Computed values

* amorphous InGaZnO4, O atom (bonded to 1 In, 2 Ga and 1 Zn; to 1 In, 1 Ga and 1 Zn without the defect; 2.81 Å from the defect) at interstitial H (charge -1; as a hydroxyl; nearest metals Zn at 2.3 Å, Ga at 2.3 Å, Ga at 2.5 Å, Ga at 2.6 Å and Zn at 2.9 Å): LAK on r2SCAN geometries (remark: such values missed their lab check; a learned potential made the glass; it may ionize in a larger cell; metals trap two of the electrons, and in HSE06 such forms are almost never as stable as charge +1) quadrupole coupling C_Q of ¹⁷O -2.04 MHz